r2SCAN-L run on Mg3Zn5Ge4 (#215) (remark: doubtful: the cell and its end members may not have kept one structure) finished: energy of mixing from Mg2Ge and Zn2Ge in the Fm-3m structure = -13.11 meV/atom